Simulation summary

Compound  Case  Method  Remark  VBM depth below vacuum [eV]
InGaTe2  2D sheet, bilayer, parallel stacking, Te over Te  SCAN  doubtful  5.4
WSSe  2D sheet, two monolayers stacked with a 180° twist, selenium above sulfur  LDA+SOC  doubtful  5.8
MoTe2 (molybdenum ditelluride)  2D sheet, parallel-stacked bilayer with Te in the hollow position  rev-vdW-DF2  doubtful  5.0
Bi2Te3  sheet, two layers, turned 180°, Te over Bi  RPBE+D3  doubtful  4.9
InSe (indium monoselenide)  2D sheet, double layer, interlayer rotation 180°, Se–Se eclipsed across the interface  DFT (LDA)  -  5.8
In2SeS  sheet  PBE+D2  doubtful  6.3
ZrS2 (zirconium disulfide)  2D sheet, bilayer, parallel stacking, S over S  DFT (LDA)  -  6.7
WSe2 (tungsten diselenide)  2D sheet, two monolayers stacked with a 180° twist, selenium above tungsten  hybrid DFT (HSE06)  -  5.4
Bi2SeTe2  sheet  PBE+D3(BJ)  -  5.3
InTe  sheet, two layers, parallel, Te over a hollow  DFT (LDA)  doubtful  5.0
Sb2SeTe2  2D sheet  PBE+D3(BJ)  doubtful  5.4
WS2  sheet, two layers, parallel, S over W  DFT (LDA)  doubtful  5.2
PbI2 (lead iodide)  2D sheet  r²SCAN+D3(BJ)  -  6.6
BiSbTe3  2D sheet, two monolayers stacked with a 180° twist, tellurium above bismuth  DFT (LDA)  doubtful  5.1
MoSSe  2D sheet, two monolayers stacked with a 180° twist, sulfur above selenium  vdW-DF-C09  doubtful  4.8
Ga2TeSe  2D sheet  PBE+D3(BJ)  doubtful  5.4
SnS2  sheet, two layers, parallel, S over a deeper S  hybrid DFT (HSE06)  -  7.3
HfSTe  sheet, two layers, turned 180°, S over Hf  DFT (r2SCAN)  -  5.5
WSTe  sheet  DFT-PBE  doubtful  4.3
Bi2SSe2  2D sheet, bilayer, parallel stacking, Se over Se  r²SCAN+rVV10  -  6.0